{"formula": "InGaZnO4 (amorphous, low density, 5.24 g/cm³)", "case": "Zn atom (bonded to 4 O at 1.90 to 2.10 Å), defect-free, melt-quenched sample 8", "xc": "HSE06 on r2SCAN geometries", "remark": "such values missed their lab check; a learned potential made the glass", "C_Q (e²qQ/h) of ⁶⁷Zn [MHz]": -23.9}
{"formula": "a-In–Ga–Zn–O with cation ratio In:Ga:Zn = 5:1:3", "case": "Zn atom (bonded to 4 O; 3.93 Å from the defect) at an O vacancy (charge +2; the missing O was bonded to 2 In, 1 Ga and 1 Zn; nearest metals In at 2.3 Å, In at 2.3 Å, Zn at 2.5 Å, Ga at 2.9 Å and In at 3.3 Å)", "xc": "HSE06 on r2SCAN geometries", "remark": "such values missed their lab check; a learned potential made the glass; the structure isn't a minimum in HSE06; includes a lasting rearrangement of the glass", "C_Q (e²qQ/h) of ⁶⁷Zn [MHz]": 25.5}
{"formula": "amorphous In-Ga-Zn oxide (In:Ga:Zn = 2:1:3)", "case": "Zn atom (bonded to 4 O at 1.84 to 2.08 Å), defect-free, quenched sample 2", "xc": "HSE06 on r2SCAN geometries", "remark": "such values missed their lab check; a learned potential made the glass", "C_Q (e²qQ/h) of ⁶⁷Zn [MHz]": -27.0}
{"formula": "a-In–Ga–Zn–O with cation ratio In:Ga:Zn = 2:2:1", "case": "Zn atom (bonded to 4 O at 1.95 to 2.02 Å), defect-free, melt-quenched sample 7", "xc": "r2SCAN with semicore states", "remark": "such values missed their lab check; a learned potential made the glass", "C_Q (e²qQ/h) of ⁶⁷Zn [MHz]": -11.4}
{"formula": "amorphous Ga-Zn-O with Ga:Zn = 1:5", "case": "Zn atom (bonded to 4 O at 1.93 to 2.05 Å) (the lower in coupling of 2 such), defect-free, melt-quenched sample 2", "xc": "LAK on r2SCAN geometries", "remark": "such values missed their lab check; a learned potential made the glass", "C_Q (e²qQ/h) of ⁶⁷Zn [MHz]": 20.3}
{"formula": "amorphous In-Zn oxide (In:Zn = 1:3)", "case": "Zn atom (bonded to 4 O; 2.53 Å from the defect) at interstitial H (charge +1; as a hydroxyl; nearest metals Zn at 2.5 Å, Zn at 2.5 Å, Zn at 2.6 Å, Zn at 2.6 Å and Zn at 2.6 Å)", "xc": "LAK on r2SCAN geometries", "remark": "such values missed their lab check; a learned potential made the glass; includes a lasting rearrangement of the glass", "C_Q (e²qQ/h) of ⁶⁷Zn [MHz]": 9.3}
{"formula": "amorphous Ga-Zn-O with Ga:Zn = 2:1", "case": "Zn atom (bonded to 6 O at 2.05 to 2.33 Å), defect-free, melt-quenched sample 1", "xc": "r2SCAN with semicore states", "remark": "such values missed their lab check; a learned potential made the glass", "C_Q (e²qQ/h) of ⁶⁷Zn [MHz]": -18.5}
{"formula": "amorphous In-Zn-O with In:Zn = 1:5", "case": "Zn atom (bonded to 4 O at 1.91 to 1.99 Å), defect-free, melt-quenched sample 1", "xc": "r²SCAN", "remark": "such values missed their lab check; a learned potential made the glass", "C_Q (e²qQ/h) of ⁶⁷Zn [MHz]": 14.1, "asymmetry parameter η of the electric field gradient tensor": 0.70}
{"formula": "a-In–Ga–Zn–O with cation ratio In:Ga:Zn = 1:1:2", "case": "Zn atom (bonded to 4 O; 3.19 Å from the defect) at interstitial H (charge -1; as H on metal; nearest metals Ga at 1.6 Å, Ga at 2.4 Å, In at 2.4 Å, Zn at 2.5 Å and Zn at 3.2 Å)", "xc": "r²SCAN", "remark": "such values missed their lab check; a learned potential made the glass; usually not the lowest form at this charge", "C_Q (e²qQ/h) of ⁶⁷Zn [MHz]": 21.2, "asymmetry parameter η of the electric field gradient tensor": 0.30}
{"formula": "a-In–Ga–Zn–O with cation ratio In:Ga:Zn = 5:1:6", "case": "Zn atom (bonded to 4 O at 1.94 to 2.12 Å), defect-free, melt-quenched sample 4", "xc": "r²SCAN", "remark": "such values missed their lab check; a learned potential made the glass", "C_Q (e²qQ/h) of ⁶⁷Zn [MHz]": 25.8, "asymmetry parameter η of the electric field gradient tensor": 0.85}
{"formula": "a-In–Ga–Zn–O with cation ratio In:Ga:Zn = 4:1:1", "case": "Zn atom (bonded to 4 O; to 5 O without the defect; 2.09 Å from the defect) at an O vacancy (charge +2; the missing O was bonded to 3 In and 1 Zn; nearest metals Zn at 2.1 Å, In at 2.4 Å, In at 2.7 Å, In at 2.8 Å and Ga at 3.2 Å)", "xc": "r²SCAN", "remark": "such values missed their lab check; a learned potential made the glass; includes a lasting rearrangement of the glass", "C_Q (e²qQ/h) of ⁶⁷Zn [MHz]": 19.7, "asymmetry parameter η of the electric field gradient tensor": 0.74}
{"formula": "amorphous In-Ga-Zn oxide (In:Ga:Zn = 1:2:1)", "case": "Zn atom (bonded to 4 O; 2.37 Å from the defect) at an O vacancy (charge +2; the missing O was bonded to 1 Ga and 3 Zn; nearest metals Zn at 2.2 Å, Zn at 2.4 Å, Ga at 2.7 Å, Zn at 2.9 Å and In at 3.5 Å)", "xc": "HSE06 on r2SCAN geometries", "remark": "such values missed their lab check; a learned potential made the glass", "C_Q (e²qQ/h) of ⁶⁷Zn [MHz]": 46.4}